{"compound": "gas-phase reaction SbI3 + H2O → SbI2(OH) + HI", "method": "PBE0-D3(BJ)", "remark": "not checked against measurements; the saddle lies below the separated products; the barrier from the reactants' complex may be much higher", "Δ‡H (one step, 298 K, from separated reactants) [kJ mol⁻¹]": 62.0, "ΔS‡ (298 K, 1 bar), one step, relative to separated reactants [J/(mol K)]": -138}
{"compound": "t-phase ZrO2 (P42/nmc) with 3.12% Be (cation-site basis) and 1.56% compensating O vacancies (O-site basis)", "system": "fully relaxed, single Zr31BeO63 SQS", "method": "DFT-PBEsol", "remark": "the same calculation in r2SCAN+rVV10 missed its lab check", "E − E_Pca2_1 [meV per formula unit]": -6.4}
{"compound": "Si vacancy (V_Si) near the interface of a coherent Si0.75Ge0.25 film on Si(001)", "system": "4.8 Å from interface 1 on the Si0.75Ge0.25 side, site with 4 Si neighbors", "method": "DFT-HSE06", "remark": "one site in one model; one charge is only metastable; the defect moves or rebonds away from this site; this method missed its lab check", "defect level above the Si0.75Ge0.25 VBM for a change of charge from +2 to +1 with atoms frozen in the initial-state geometry [eV]": -0.03, "E(q = +1, geometry of q = +2) − E(q = +1, relaxed geometry) [eV]": 0.15, "ΔQ = (Σ mi ΔR_i²)^½ between charge states +2 and +1 [amu^½ Å]": 3.5}
{"compound": "layered hexagonal (held flat) GaN with B on 8.33% of the cation sites", "system": "clamped to the wurtzite phase's (0001) plane at +3% biaxial strain, one quasi-random Ga44B4N48 cell", "method": "HSE06 on r2SCAN+rVV10 geometries", "remark": "not checked against measurements", "relative energy with respect to the wurtzite film [meV per formula unit]": 386.3}
{"compound": "pair of neutral F and Hf atoms in vacuum", "system": "lowest-lying state found, measured from the free-atom dissociation limit", "method": "scalar-relativistic Hartree-Fock", "remark": "not checked against measurements; lacks spin-orbit coupling, which matters here", "interaction energy ΔE_int at 0.8 Å [eV]": 162.4, "interaction energy ΔE_int at 0.9 Å [eV]": 95.22, "interaction energy ΔE_int at 1 Å [eV]": 56.79, "interaction energy ΔE_int at 1.1 Å [eV]": 33.31, "interaction energy ΔE_int at 1.2 Å [eV]": 18.46, "interaction energy ΔE_int at 1.3 Å [eV]": 8.881}
{"compound": "β-N4Si3", "system": "complex of a Ge substitutional on Si and a C substitutional on Si, charge +1, C1 symmetry, local vibrational mode: the highest of 2", "method": "DFT-r2SCAN", "kinetic energy distribution (KED) fraction for the C atom in the defect": 0.63, "fraction of the mode's kinetic energy on one N atom 1.38 Å from the defect C atom": 0.18, "fraction of the mode's kinetic energy on one N atom 1.39 Å from the defect C atom": 0.06, "fraction of the mode's kinetic energy on one N atom 1.40 Å from the defect C atom": 0.03, "angle between the c axis and the displacement of the defect C atom [°]": 82}
{"compound": "a-Al2O3 with a surface OH coverage of 7.2 per nm²", "system": "reaction Hf(NEtMe)4 → Hf(NEtMe)3* + NEtMe* (Hf(NEtMe)4 = tetrakis(ethylmethylamido)hafnium), lateral cell area 2.22 nm², under 10 Pa of gas", "method": "transition-state theory on optB88-vdW//r2SCAN+rVV10", "remark": "r2SCAN+rVV10 missed its lab check on sticking probabilities; includes a surface proton's move; one patch of a glass that a learned potential made; the product can fall back, so it assumes a further step that takes 1 s; the slab has a lower form; with estimated vibrations", "log10 of net reaction events per site per second at 150 °C, disregarding competing reactions": -0.4, "log10 of net reaction events per site per second at 250 °C, disregarding competing reactions": -2.9, "log10 of net reaction events per site per second at 350 °C, disregarding competing reactions": -5.3, "log10 of net reaction events per site per second at 450 °C, disregarding competing reactions": -7.0}
{"compound": "gas-phase dissociative electron attachment e⁻ + In(NEtMe)3 → In(NEtMe)2⁻ + NEtMe", "method": "r2SCAN-D4//ωB97X-D3(BJ)", "remark": "not checked against measurements", "minimum energy thermochemically required for the reaction at 0 K [eV]": 0.08}
{"compound": "bare anatase TiO2(101)", "system": "ordered monolayer of the thiol C12H10S (R-SH → RS* + H*, R = biphenyl-4-yl, H* on a surface anion)", "method": "rev-vdW-DF2", "remark": "not checked against measurements; a small difference, which magnifies errors; at one density or more, protons moved, so the layer isn't quite the equation's product", "energy change per molecule added on taking the packing density from 2.58 to 3.45 per nm² (negative if energy is released) [eV]": -1.1, "energy change per molecule added on taking the packing density from 3.45 to 5.17 per nm² (negative if energy is released) [eV]": 0.0}
{"compound": "B4 OZn", "system": "Nb substitutional on Zn", "method": "r2SCAN with HSE06 band edges", "remark": "a further charge may be stable", "highest stable charge q [e]": 3, "lowest stable defect charge state [e]": 1}
{"compound": "aqueous cleavage of the Si-O bond of Si(CH3)3-OSiH3 (a cluster model of a low-k organosilicate) by HF with acetic acid", "system": "adduct-free direct pathway, 1 M etchant as a preformed complex, 3 added explicit waters", "method": "ωB97M-V/SMD//B3LYP-D4", "remark": "this method missed its lab check", "ΔG‡ at 25 °C (maximum rise in G from the reactants or any prior minimum) [kJ mol⁻¹]": 91.9, "log₁₀(k_TST/s⁻¹) per bond (25 °C, [preassociated etchant] = 1 M)": -3.3}
{"compound": "amorphous indium gallium zinc oxide with an atomic ratio of In:Ga:Zn = 10:1:1", "system": "In atom (bonded to 5 O; 3.18 Å from the defect) at interstitial H (charge +1; as a hydroxyl; nearest metals In at 2.6 Å, In at 2.6 Å, In at 3.0 Å, In at 3.1 Å and In at 3.2 Å)", "method": "HSE06 on r2SCAN geometries", "remark": "such values missed their lab check, which had only other elements; a learned potential made the glass; includes a lasting rearrangement of the glass", "¹¹⁵In quadrupolar coupling constant C_Q [MHz]": -79}
{"compound": "the reaction CCC* → C2* + C* on Si-terminated C54-TiSi2(111)", "method": "r2SCAN+rVV10//rev-vdW-DF2", "remark": "not checked against measurements; the surface itself rearranges", "energy change of the surface reaction, each species adsorbed on its own [eV]": 0.13}
{"compound": "gaseous Ni(iPr-fmd)2", "system": "iPr-fmd: N,N'-diisopropylformamidinato", "method": "ωB97M-V//PBE0-D3(BJ)", "remark": "a ground state's spin is unsure", "ground-state spin multiplicity (2S+1)": 1}
{"compound": "amorphous SiO2 with 4.1 OH per nm²", "system": "bis(acetylacetonato)dicarbonylruthenium adsorbed on a full inhibitor layer of acetic acid (bound by AcOH + OH* → C2H3O2* + H2O; 3.4 per nm²), 1.45 nm² cell, gas at 10 Pa", "method": "transition-state theory on ωB97M-V//r2SCAN+rVV10", "remark": "not checked against measurements; crowded by its periodic images; one patch of a glass that a learned potential made; the slab has a lower form; with estimated vibrations", "log10(θ) at adsorption-desorption equilibrium for the intact molecule, 250 °C, reactions ignored": -4.2}
{"compound": "Sc2Pd", "space_group": "Fd-3m", "system": "r2SCAN structure", "method": "r2SCAN with spin–orbit coupling", "remark": "it has a gap, or nearly one, in some functional, so may be no metal", "resistivity–mean free path product, constant-λ approximation [×10⁻¹⁶ Ω m²]": 62.6}